{"compound": "orthorhombic V3B4", "space_group": "Immm", "system": "under biaxial strain of +2% in the (010) plane", "method": "PW91", "density of states within about 0.2 eV of the Fermi level [states/eV per atom]": 0.421}
{"compound": "TaWMoAs3", "space_group": "Amm2", "method": "DFT-LDA", "density of states within about 0.2 eV of the Fermi level [states/eV per atom]": 0.517}
{"compound": "tetragonal FePtNi6", "space_group": "P4/mmm", "system": "-1.5% uniaxial strain parallel to [001]", "method": "DFT (PBE)", "density of states within about 0.2 eV of the Fermi level [states/eV per atom]": 1.265, "spin polarisation near the Fermi level [%]": -65.95, "largest spin moment on one atom [μB]": 2.863, "energy relative to the unstrained cell [meV/atom]": 1.277, "uniaxial stress, positive in tension [GPa]": -2.251}
{"compound": "tetragonal AuCuMn2As2", "space_group": "P-4m2", "method": "DFT (PBEsol)", "density of states within about 0.2 eV of the Fermi level [states/eV per atom]": 0.482, "spin polarisation near the Fermi level [%]": -5.76, "largest spin moment on one atom [μB]": 3.305}
{"compound": "orthorhombic Ti2CSi", "space_group": "Pmm2", "system": "under biaxial strain of +2.4% in the (001) plane", "method": "DFT (PBEsol)", "density of states within about 0.2 eV of the Fermi level [states/eV per atom]": 0.584, "mean Fermi velocity [10⁵ m/s]": 2.264, "energy relative to the unstrained cell [meV/atom]": 12.90, "mean in-plane stress, positive in tension [GPa]": 6.989}
{"compound": "PtCoNi6", "space_group": "P4/mmm", "method": "DFT (PBE)", "density of states within about 0.2 eV of the Fermi level [states/eV per atom]": 1.442, "spin polarisation near the Fermi level [%]": -72.35, "largest spin moment on one atom [μB]": 1.778}
{"compound": "orthorhombic PtNiSi", "space_group": "Amm2", "method": "DFT (PBEsol)", "density of states within about 0.2 eV of the Fermi level [states/eV per atom]": 0.226}
{"compound": "MoNbSe4", "space_group": "P-6m2", "system": "at 4 GPa", "method": "PBE+rVV10L", "density of states within about 0.2 eV of the Fermi level [states/eV per atom]": 0.439}